| compound | symmetry | theory | share of the conduction edge's spins on one axis in HSE06 [%] | overall share of the conduction edge's spins on one axis in HSE06 [%] | valley splitting of the valence edge in HSE06 [meV] | excess of the least direct gap over the band gap with spin-orbit coupling in HSE06 [eV] |
|---|---|---|---|---|---|---|
| Cu1 In1 Te2 | I4̄2d, No. 122 | HSE06 with spin-orbit coupling | 50 | 50 | 0.000 | 0.00 |